Simulation summary

Formula	Case	Theory	Remark	Diffusion jump length λ [Å]	Largest net host-atom displacement for the hop across the barrier [Å]	Single-hop migration barrier from the shallower site (coarser settings) [eV]	Energy barrier for that single jump from its lower-energy side at coarser settings [eV]
glassy SiO2	one Kr atom, bottleneck of one cell, ring = 8 Si + 8 O, d(bottleneck center–nearest atom) = 2.05 Å in the unperturbed host, guest–host d_min = 2.69 Å for Kr···O	r2SCAN+rVV10	a learned potential made the glass	7.2	0.5	1.17	1.95